First-principles data

Compound  Symmetry  Case  Functional  Result  experiment
zinc-blende Sn₀.₅Ge₀.₅  -  -  PBEsol  bulk elastic modulus 53 GPa  -
AlSb  F-43m  -3.6% biaxial strain in the (001) plane, other dimensions held  GW (G₀W₀@PBE)  computed electronic band gap 1.51 eV  unstrained AlSb (sphalerite, F-43m): band gap = 1.6 eV (298 K)